DFT results

| Compound | Theory | Remark | Result |
|---|---|---|---|
| Ga0.75In0.25As/AlAs interface, coherently strained to (001)-oriented GaAs | HSE06+SOC | - | electron barrier from the first layer into the second 0.345 eV; hole barrier from the first layer into the second 0.677 eV; calculated first layer's gap 0.950 eV; calculated second layer's gap 1.971 eV |
| film of crystalline W on amorphous Al2O3 | r²SCAN | a learned potential made the glass | work function of the parted electrode 4.778 eV; unrelaxed work of separation 2.535 J/m² |
| In0.9375Ga0.0625P/In0.625Al0.375As on InP(001) | HSE06+SOC | - | electron barrier from the first layer into the second 0.047 eV; hole barrier from the first layer into the second -0.264 eV; calculated first layer's gap 1.365 eV; calculated second layer's gap 1.149 eV |
| P63/mmc VP(10-10) on Fdd2 Ba3P4(100) | r2SCAN+rVV10 | this method failed a lab check: work of separation | work of separation 1.47 J/m² |
| cubic Au(110) covered by orthorhombic LaYO3(100) | r2SCAN+rVV10 | this method missed its lab check | static permittivity of the film along the normal 27.2 |
| IrSn on AlGaN2(0001) | r2SCAN with HSE06 band edges | this method failed its lab check | electron barrier 1.83 eV; hole barrier 2.35 eV |
| Pt2Si(112) (ThH2 structure)/CuAu(101) interface | r2SCAN+rVV10 | - | work of separation 2.73 J/m²; work of adhesion (at most twice the metal's surface energy) 2.73 J/m²; contact angle 19 degrees; spacing 2.13 Å |
| rhombohedral ZnSnO3(11-20) covered by rhombohedral Sb(01-15) | r2SCAN+rVV10 | - | shortest distance across 2.06 Å; interface dipole -1.43 eV |
| cubic Rb2PbCl6(111) covered by trigonal Sb2Te(0001) | r2SCAN+rVV10 | - | shortest distance across 2.74 Å; interface dipole -1.82 eV |
| orthorhombic ZrO2(210) covered by cubic HoMg(110) | r2SCAN+rVV10 | this method failed a lab check: work of separation | work of separation 1.87 J/m² |
| R-3c Cr2O3(0001) on P42/nmc HfO2(001) | r2SCAN+rVV10 | - | work of separation 0.94 J/m²; shortest distance across 1.97 Å; interface dipole -0.46 eV |
| F-43m CdSe(110) on I-42d ZnSnAs2(110) | HSE06 | not checked against measurements | valence offset (film less substrate) -0.94 eV; conduction offset (film less substrate) -0.21 eV |